Crystal, Space group, Method, Result
fluorite-type ytterbium(II) hydride, -, r²SCAN, interband contribution to ε2 at 3 eV 1.6; interband contribution to ε2 at 5 eV 3.0
Zr₅InSb₃, P6₃/mcm, r²SCAN, interband contribution to ε2 at 0.5 eV 66; interband contribution to ε2 at 0.75 eV 53; interband contribution to ε2 at 1 eV 40; interband contribution to ε2 at 1.25 eV 34; interband contribution to ε2 at 1.5 eV 28; interband contribution to ε2 at 2 eV 20
CaSbTe₂F, P4/nmm, r2SCAN+rVV10, interband contribution to ε2 at 0.5 eV 42; interband contribution to ε2 at 0.75 eV 116; interband contribution to ε2 at 1 eV 37; interband contribution to ε2 at 1.25 eV 18; interband contribution to ε2 at 1.5 eV 9.2; interband contribution to ε2 at 2 eV 7.9
YSc₂Ag₂, Cmcm, r²SCAN, interband contribution to ε2 at 3 eV 7.5; interband contribution to ε2 at 5 eV 4.8